First-principles data

formula & space group & system & lab value & functional & result \\
\hline
RhIr2Pt4 & R-3m & (0001) surface, slab: large & - & the study of adsorption in BEEF-vdW (on RPBE's structures) & σ(E$_{ads}$) of OH from the BEEF-vdW ensemble 0.12 eV; σ(E$_{ads}$) of OOH from the BEEF-vdW ensemble 0.26 eV; BEEF-vdW ensemble standard deviation of E$_{ads}$(OH) − E$_{ads}$(OOH) 0.17 eV \\
Zn8TeSe7 & F-43m & - & - & r²SCAN & rigidity modulus 29 GPa; modulus of elasticity in tension 76 GPa \\
TaW$_{3}$ & No. 63 & - & - & r²SCAN & rigidity modulus 129 GPa; modulus of elasticity in tension 338 GPa \\
HfCl4 & P2/c & - & - & G₀W₀@r²SCAN (with r²SCAN's spin-orbit coupling added) & calculated direct QP gap (G₀W₀+SOC) 6.67 eV; calculated difference between the direct and fundamental band gaps (G0W0+SOC) 0.04 eV \\
Zn$_{7}$BeSe$_{8}$ & No. 216 & - & - & r²SCAN+rVV10 & net magnetic moment μ 0.00 μ_B/atom \\
ReIr7 & Fm-3m & (331) surface & - & r²SCAN & surface energy 3.02 J/m² \\
Fe$_{12}$GeSi$_{8}$Te$_{3}$ & No. 99 & - & - & r²SCAN & atomic volume 14.7 Å3/atom \\
weberite Ca$_{2}$Sb$_{2}$O$_{7}$ & - & - & band gap = 3.6 eV (powder) & HSE & calculated energy band gap 3.78 eV \\
Ba$_{2}$Sc$_{8}$Ni$_{7}$Sb$_{8}$S$_{2}$ & No. 115 & - & - & GGA-PBEsol & heat of formation -1.10 eV atom⁻¹ \\
GeSb$_{4}$S$_{7}$ & No. 12 & - & - & vdW-DF-cx & heat of formation -0.28 eV atom⁻¹ \\
TlIn$_{2}$Ga$_{2}$O$_{6}$(AsO$_{4}$) & No. 148 & - & - & r²SCAN & density ρ 7.06 g/cm^3; energy relative to the most stable decomposition products 91 meV atom⁻¹; energy of cohesion 4.31 eV atom⁻¹ \\
Pd$_{6}$B & No. 148 & - & - & r²SCAN & rigidity modulus 48 GPa; modulus of elasticity in tension 132 GPa \\
Ba7Ru8Ga24 & P4/mmm & - & - & r²SCAN & net magnetic moment μ 0.00 μ_B/atom \\
RbBa$_{4}$Nb$_{13}$O$_{22}$ & No. 107 & - & - & r²SCAN & Wulff-averaged surface energy 0.64 J/m²; Wulff area ratio A$_{hkl}$/A$_{total}$ for the dominant form 66 %; Wulff shape flatness 3.98; formation energy of a 5 nm nanoparticle -2.592 eV atom⁻¹ \\
Zr$_{2}$Re$_{7}$N$_{14}$ & No. 20 & - & - & r²SCAN & rigidity modulus 137 GPa; modulus of elasticity in tension 343 GPa \\
TiGeO4 & I-4m2 & - & - & HSE & calculated E$_{g}$^dir 4.28 eV; calculated fundamental gap including spin–orbit effects 4.03 eV \\
Tl2GeO3 & Pnma & - & - & HSE & calculated energy band gap 3.31 eV \\
La$_{4}$LuON$_{4}$ & No. 12 & (31$\bar{1}$) surface & - & r²SCAN+rVV10 & work function Φ 2.12 eV \\
CuAlP4 & P21/c & - & - & r²SCAN, with faces that a learned potential relaxed and DFT didn't & 5 nm particle formation energy from slabs optimized with a machine learning potential rather than DFT -0.157 eV atom⁻¹ \\
TlPO4 & Pnma & - & - & r²SCAN+rVV10 & calculated energy band gap 1.75 eV \\
KTl$_{3}$MnV$_{2}$TeO$_{12}$ & No. 1 & - & - & r²SCAN & atomic volume 16.2 Å3/atom \\
ScSi & No. 141 & - & - & r²SCAN & atomic volume 18.0 Å3/atom \\
TiMnFeCo & No. 216 & - & - & r²SCAN & heat of formation -0.17 eV atom⁻¹ \\
Ba$_{2}$SnS$_{4}$ & No. 14 & (110) surface & - & r²SCAN+rVV10 & surface energy 0.40 J/m² \\